Simulation summary

SrRhIrB2 (I-4m2) / r2SCAN / Ir-site Vzz: 32.3 ×10²¹ V/m² / quadrupole asymmetry parameter for iridium: 0.00 / magnitude of CQ(Ir): 637 MHz / highest nuclear quadrupole resonance frequency of iridium: 319 MHz
Ni2Rh2IrPt2 (C2/m) / r2SCAN with spin–orbit coupling / m_orb(Ir) for M ∥ [−0.13 0 1]: 0.103 μ_B / m_orb(Pt) for M ∥ [−0.13 0 1]: 0.043 μ_B
AuAlBr5 (C2/c) / r2SCAN+rVV10 / Au-site Vzz: -11.7 ×10²¹ V/m² / quadrupole asymmetry parameter for gold: 0.99 / magnitude of CQ(Au): 155 MHz / highest nuclear quadrupole resonance frequency of gold: 89.3 MHz
Sr2MnO4 (I4/mmm) / r2SCAN with spin–orbit coupling / orbital moment of Mn for c-axis magnetisation: -0.016 μ_B / Mn orbital magnetic moment (spin quantization axis along [1 −1 0]): -0.013 μ_B
orthorhombic AuCu2Pd5 (Immm), 197Au nuclear gamma resonance (NGR) spectrum / r2SCAN / Au quadrupole splitting: -0.92 mm/s / Au-site Vzz: -7.98 ×10²¹ V/m² / quadrupole asymmetry parameter for gold: 0.73
tetragonal MgPdPtSc (P4mm) / r2SCAN / Pt-site Vzz: -7.00 ×10²¹ V/m² / quadrupole asymmetry parameter for platinum: 0.00
tetragonal CdSb2Si (I-42d), H at an interstitial site / DD-RSH-CAM / (+/−) defect level above the top of the valence band: 0.33 eV / (+/−) defect level below the bottom of the conduction band: 0.61 eV
trigonal CaMg2O8P2 (P-3), 300 K / r2SCAN / percentage share of four-phonon interactions in the scattering of heat-conducting phonons: 11 / off-diagonal contribution to lattice thermal conductivity in percent: 10
monoclinic AuP2Sc6Se3 (C2/m), 197Au nuclear gamma resonance (NGR) spectrum / r2SCAN / Au quadrupole splitting: 1.60 mm/s / Au-site Vzz: 13.5 ×10²¹ V/m² / quadrupole asymmetry parameter for gold: 0.84
SrF (P4/nmm) / r2SCAN+rVV10 / net spin moment: 0.00 μ_B/atom
cubic O3Sc2, Al on the Sc site, Wyckoff position 8a at (0, 0, 0), chemical potentials most favourable to the defect / r2SCAN with HSE06 band edges / energy of defect formation with the Fermi level at the gap centre: 0.65 eV
tetragonal Ca2IrN2 (I4/mmm) / r2SCAN / Ir-site Vzz: -69.1 ×10²¹ V/m² / quadrupole asymmetry parameter for iridium: 0.00
monoclinic InO12P2STa (Cc), Mg on the In site, growth conditions most conducive to defect formation / r2SCAN with HSE06 band edges (remark: further charges may be stable) / formation energy at the VBM for charge state 0: 1.15 eV
Bi2SnSe4 (R-3m) / r2SCAN with spin–orbit coupling (remark: The undoped crystal's own electrons and holes change the coefficient by 10 μV/K or more up to 10¹⁹ per cm³ at 300 K, up to 10²⁰ at 600 K and up to 10²⁰ at 900 K, and the second set's often at heavier doping and lower temperature too. Those values hang on the gap, and on giving electrons and holes the same relaxation time. r2SCAN usually makes a gap too narrow. HSE06 gives these bands a gap of 0.20 eV) / thermopower S (undoped, T = 300 K): 9 μV/K
orthorhombic SbTe (Imm2) / r2SCAN+rVV10 / E_hull: 79 meV atom⁻¹ / bare Sommerfeld coefficient: 0.14 mJ/(mol K²) / energy of formation including the spin-orbit interaction: -0.029 eV per atom
triclinic Na2O8S2 (P-1), 300 K / r2SCAN / lattice thermal conductivity along the a axis: 1.4 W m-1 K-1 / lattice thermal conductivity along [010]: 1.5 W m-1 K-1
tetragonal AuGdSe2 (P-42_1m), 197Au nuclear gamma resonance (NGR) spectrum / r2SCAN / Au quadrupole splitting: 1.09 mm/s / Au-site Vzz: 10.3 ×10²¹ V/m² / quadrupole asymmetry parameter for gold: 0.00
trigonal AgCoCuF6 (P-31c) / r2SCAN+U / net spin moment: 0.00 μ_B/atom
NiPdCu (I4mm) / r2SCAN / electronic DOS g(EF): 0.94 per eV per atom / bare Sommerfeld coefficient: 6.66 mJ/(mol K²)
orthorhombic LaNi4Pt (Cmmm) / r2SCAN with spin–orbit coupling / E_MAE: 0.037 meV per magnetic atom / anisotropy field: 2.8 T
tetragonal C4CoHgN4S4 (I-4) / r2SCAN / Hg RMS displacement per axis at 0 K: 0.049 Å / Co RMS displacement per axis at 0 K: 0.055 Å / C RMS displacement per axis at 0 K: 0.073 Å / N RMS displacement per axis at 0 K: 0.082 Å / S RMS displacement per axis at 0 K: 0.070 Å
HfRuPt2 (P4/mmm) / r2SCAN / magnitude of CQ(Ru): 35.2 MHz / highest nuclear quadrupole resonance frequency of ruthenium: 10.6 MHz / Pt-site Vzz: 6.52 ×10²¹ V/m² / quadrupole asymmetry parameter for platinum: 0.10
trigonal CaSe3Sr2 (P-3m1), p-type carriers / r2SCAN with spin–orbit coupling / Seebeck coefficient S at T = 600 K and doping concentration 1e+21 cm⁻³: 69 μV/K
tetragonal Cl7Cs3Ir (P4/mbm) / r2SCAN+rVV10 / modulus of the Ir atomic spin moment with SO coupling: 0.13 μ_B